| Compound | Space group | Method | Result |
|---|---|---|---|
| Al2Cd3Si3O12 garnet | - | r2SCAN | energy above hull (E_hull) 0.0 meV per atom; atomisation energy per atom 5.55 eV atom⁻¹; calculated density 5.36 g/cm³ |
| InCu4Ba2Ge3 | #115 | r2SCAN | λ_dip (reflectance) 470 nm; reflectance R(λ_dip) 33 % |
| RhNi2Ti3 | #10 | r2SCAN | mean Bader charge on titanium atoms 1.35 e; mean Bader charge on nickel atoms -1.25 e; mean Bader charge on rhodium atoms -1.55 e |
| La3MoO7 | Cmcm | HSE06 | theoretical energy band gap 1.43 eV |